{"formula": "amorphous SiO2 with 4.1 OH per nm²", "case": "tetrakis(dimethylamido)molybdenum adsorbed on a full inhibitor layer of (dimethylamino)trimethylsilane (bound by SiMe3(NMe2) + H* → SiC3H9* + C2H7N; 2.8 per nm²), less one molecule per cell,, 1.45 nm² cell", "xc": "r²SCAN+rVV10", "remark": "one patch of a glass that a learned potential made; the slab has a lower form", "shortest H–Si distance between the molecule and the surface (H in the molecule, Si in the surface) [angstrom]": 3.06, "z-position of the precursor Mo relative to the top heavy atom of the undisturbed layer [angstrom]": 1.2, "Bader net charge of the adsorbate [e]": 0.02}